DFT results

Mg$_{4}$NiPb in P4/nbm, (001) facet, no spin
functional: r2SCAN
surface energy σ: 0.55 J/m²

GaAlAsP in I212121, (001) surface
functional: r2SCAN
surface energy σ: 1.07 J/m²

PbGa$_{2}$O$_{4}$ in Ama2, (010) facet
functional: r2SCAN
surface energy σ: 0.92 J/m²

Hf$_{5}$NiPb$_{3}$ in P6$_{3}$/mcm, (10$\bar{1}$0) facet, no spin
functional: r2SCAN+rVV10
surface energy σ: 1.42 J/m²

δ-Sb$_{2}$Te, (01$\bar{1}$3) facet
functional: r2SCAN+rVV10
surface energy σ: 0.46 J/m²

YSn2 in Cmcm, (150) surface
functional: PBEsol
surface energy σ: 0.99 J/m²

Ca$_{2}$Pd$_{3}$AuSi$_{4}$ in P$\bar{4}$m2, (112) facet
functional: r2SCAN
surface energy σ: 1.08 J/m²

CoRuO4 in Cmmm, (310) surface
functional: r2SCAN
surface energy σ: 1.42 J/m²